Computed values

r2SCAN meta-GGA gives thoreaulite (SnTa2O6) a powder SHG coefficient of 0.00 pm/V and a maximum SHG coefficient d for parallel pump and harmonic polarizations of 0.00 pm/V.

r2SCAN meta-GGA gives Ga3BN4 (#8) a powder SHG coefficient of 2.35 pm/V, a maximum SHG coefficient d for parallel pump and harmonic polarizations of 4.97 pm/V and a Miller's delta of 0.028 pm/V.

r2SCAN meta-GGA gives CsAs4F13 (#82) a powder SHG coefficient of 0.56 pm/V, a maximum SHG coefficient d for parallel pump and harmonic polarizations of 0.76 pm/V and a Miller's delta of 0.271 pm/V.

r2SCAN meta-GGA predicts that La4Zr3O12 (P1) has a powder SHG coefficient of 1.00 pm/V, a maximum SHG coefficient d for parallel pump and harmonic polarizations of 2.11 pm/V and a Miller's delta of 0.025 pm/V.

r2SCAN meta-GGA gives Ge3Si13 (#1) a powder SHG coefficient of 0.50 pm/V, a maximum SHG coefficient d for parallel pump and harmonic polarizations of 1.04 pm/V and a Miller's delta of 0.000 pm/V.

r2SCAN meta-GGA predicts that tetragonal AgGaS2 has a powder SHG coefficient of 13.1 pm/V, a maximum SHG coefficient d for parallel pump and harmonic polarizations of 17.8 pm/V and a Miller's delta of 0.090 pm/V.

r2SCAN meta-GGA gives Zn3In2Se6 (R3) a powder SHG coefficient of 21.8 pm/V, a maximum SHG coefficient d for parallel pump and harmonic polarizations of 49.7 pm/V and a Miller's delta of 0.118 pm/V.

r2SCAN meta-GGA predicts that Ag2CdGeS4 (Pmn21) has a powder SHG coefficient of 12.7 pm/V, a maximum SHG coefficient d for parallel pump and harmonic polarizations of 29.6 pm/V and a Miller's delta of 0.086 pm/V.

r2SCAN meta-GGA gives Zr3O3N2 (#8) a powder SHG coefficient of 6.06 pm/V, a maximum SHG coefficient d for parallel pump and harmonic polarizations of 9.31 pm/V and a Miller's delta of 0.070 pm/V.

r2SCAN meta-GGA gives InGeNbO6 (#102) a powder SHG coefficient of 3.40 pm/V, a maximum SHG coefficient d for parallel pump and harmonic polarizations of 8.31 pm/V and a Miller's delta of 0.060 pm/V.

r2SCAN meta-GGA predicts that Ca2GeP2 (#36) has a powder SHG coefficient of 50.4 pm/V, a maximum SHG coefficient d for parallel pump and harmonic polarizations of 96.4 pm/V and a Miller's delta of 0.048 pm/V.

r2SCAN meta-GGA predicts that MgGa2TeSe3 (#1) has a powder SHG coefficient of 30.7 pm/V, a maximum SHG coefficient d for parallel pump and harmonic polarizations of 48.6 pm/V and a Miller's delta of 0.196 pm/V.

r2SCAN meta-GGA gives Ga7Te10 (R32) a powder SHG coefficient of 22.5 pm/V, a maximum SHG coefficient d for parallel pump and harmonic polarizations of 32.6 pm/V and a Miller's delta of 0.044 pm/V.

r2SCAN meta-GGA predicts that zinc blende MgSe has a powder SHG coefficient of 2.91 pm/V, a maximum SHG coefficient d for parallel pump and harmonic polarizations of 3.98 pm/V, an index of refraction (n) of 2.059 and a Miller's delta of 0.085 pm/V. When MgSe (halite type, Fm-3m) is measured, the refractive index is 2.48 (at 589 nm).

r2SCAN meta-GGA predicts that Cd5TeS4 (#119) has a powder SHG coefficient of 16.2 pm/V, a maximum SHG coefficient d for parallel pump and harmonic polarizations of 22.1 pm/V and a Miller's delta of 0.128 pm/V.

r2SCAN meta-GGA gives wurtzite ZnO (P63mc) a powder SHG coefficient of 11.3 pm/V, a maximum SHG coefficient d for parallel pump and harmonic polarizations of 23.2 pm/V and a Miller's delta of 0.295 pm/V.